Simulation summary

[HSE06 hybrid DFT] MgZrZn [No. 129]: minimum optical phonon frequency ω_min at the Γ point (imaginary modes negative) = 82.67 cm⁻¹
[DFT (PBEsol)] hcp Ti: minimum optical phonon frequency ω_min at the Γ point (imaginary modes negative) = 126.5 cm⁻¹
[PET-OMat-S (machine-learned potential)] Ta3C [Cmcm]: minimum optical phonon frequency ω_min at the Γ point (imaginary modes negative) = 80.94 cm⁻¹
[r2SCAN meta-GGA] Co4Mn3Fe [Im-3m]: minimum optical phonon frequency ω_min at the Γ point (imaginary modes negative) = 187.6 cm⁻¹
[DFT (PBEsol)] Cu₉Cd₂Ge [No. 123]: minimum optical phonon frequency ω_min at the Γ point (imaginary modes negative) = 75.85 cm⁻¹
[DFT (PBEsol)] SbSeO [No. 139]: minimum optical phonon frequency ω_min at the Γ point (imaginary modes negative) = -47.30 cm⁻¹
[MACE-MPA-0 (machine-learned potential)] Ag4Ir5 [I4/mmm]: minimum optical phonon frequency ω_min at the Γ point (imaginary modes negative) = 36.38 cm⁻¹
[MACE-MPA-0 (machine-learned potential)] Ag₈Si [No. 139]: minimum optical phonon frequency ω_min at the Γ point (imaginary modes negative) = 67.61 cm⁻¹
[MACE-MPA-0 (machine-learned potential)] NbWMn₂ [No. 225]: minimum optical phonon frequency ω_min at the Γ point (imaginary modes negative) = 174.3 cm⁻¹
[HSE06 hybrid DFT] Pb₄Ga₄GeS₁₂ [No. 114], ε_biax = +3.6% in the (001) plane, all other strains zero: minimum optical phonon frequency ω_min at the Γ point (imaginary modes negative) = 22.77 cm⁻¹
[PET-OMat-S (machine-learned potential)] GaB4As3P2 [R3m]: minimum optical phonon frequency ω_min at the Γ point (imaginary modes negative) = 58.87 cm⁻¹
[rVV10] C5H5N3Te [P-1]: minimum optical phonon frequency ω_min at the Γ point (imaginary modes negative) = 24.44 cm⁻¹
[PET-OMAD-S (machine-learned potential)] Sr2SnP2 [Immm]: minimum optical phonon frequency ω_min at the Γ point (imaginary modes negative) = 105.1 cm⁻¹
[r2SCAN meta-GGA] MgMn₂SeTe₂ [No. 71] (remark: not the ground state): minimum optical phonon frequency ω_min at the Γ point (imaginary modes negative) = 70.51 cm⁻¹
[PET-MAD-S 1.6 (machine-learned potential)] Ru₆Al₅Pb [No. 65]: minimum optical phonon frequency ω_min at the Γ point (imaginary modes negative) = 102.9 cm⁻¹
[PET-OMAD-S (machine-learned potential)] BeCu₂PbSe₄ [No. 121]: minimum optical phonon frequency ω_min at the Γ point (imaginary modes negative) = 58.20 cm⁻¹
[EAM (force field)] Co₅Ni₂ [No. 12]: minimum optical phonon frequency ω_min at the Γ point (imaginary modes negative) = 138.8 cm⁻¹
[DFT (PBEsol)] IrGe [No. 12]: minimum optical phonon frequency ω_min at the Γ point (imaginary modes negative) = -68.80 cm⁻¹
[SevenNet-0 (machine-learned potential)] TiCuSi [No. 194]: minimum optical phonon frequency ω_min at the Γ point (imaginary modes negative) = 59.66 cm⁻¹
[DFT (PBEsol)] Rb3Nb2S11 [C2/c], on the lattice of K3Nb2S11: minimum optical phonon frequency ω_min at the Γ point (imaginary modes negative) = 24.42 cm⁻¹
[rVV10] COS [R3m], at 1.5 GPa: minimum optical phonon frequency ω_min at the Γ point (imaginary modes negative) = 134.0 cm⁻¹
[PET-MAD-S 1.6 (machine-learned potential)] Na2CdPb [Cmcm]: minimum optical phonon frequency ω_min at the Γ point (imaginary modes negative) = 37.91 cm⁻¹
[r2SCAN meta-GGA] MnFeIn [No. 62]: minimum optical phonon frequency ω_min at the Γ point (imaginary modes negative) = 58.89 cm⁻¹
[CHGNet 0.3.0+D3(BJ) (machine-learned potential)] C6H16ClN [P31c], at 1 GPa: minimum optical phonon frequency ω_min at the Γ point (imaginary modes negative) = 29.63 cm⁻¹
[MACE-MPA-0 (machine-learned potential)] CoNi₃Pd₂ [No. 156]: minimum optical phonon frequency ω_min at the Γ point (imaginary modes negative) = 57.87 cm⁻¹
[MACE-MPA-0 (machine-learned potential)] Pb₂CoPO₆ [No. 225]: minimum optical phonon frequency ω_min at the Γ point (imaginary modes negative) = -74.16 cm⁻¹
[CHGNet 0.3.0 (machine-learned potential)] ZrB₁₂ [No. 225], +2.4% (111) biaxial strain: minimum optical phonon frequency ω_min at the Γ point (imaginary modes negative) = -99.28 cm⁻¹
[PET-OMat-S (machine-learned potential)] LaPtGaN [No. 129]: minimum optical phonon frequency ω_min at the Γ point (imaginary modes negative) = 70.20 cm⁻¹
[SevenNet-l3i5 (machine-learned potential)] GaSb2Se [R3m]: minimum optical phonon frequency ω_min at the Γ point (imaginary modes negative) = 25.84 cm⁻¹
[MACE-MPA-0 (machine-learned potential)] La₂ZnPtO₆ [No. 12]: minimum optical phonon frequency ω_min at the Γ point (imaginary modes negative) = 84.94 cm⁻¹
[DFT (PBEsol)] TiSn₂TaO₆ [No. 225]: minimum optical phonon frequency ω_min at the Γ point (imaginary modes negative) = -116.1 cm⁻¹, reflectance R at λ = 589 nm = 16.42 %, real refractive index (589 nm) = 2.350, k at 589 nm = 0.158, real refractive index (193 nm) = 1.642, k at 193 nm = 1.948
[GFN1-xTB (tight binding)] RuRh₈ [No. 139]: minimum optical phonon frequency ω_min at the Γ point (imaginary modes negative) = 99.82 cm⁻¹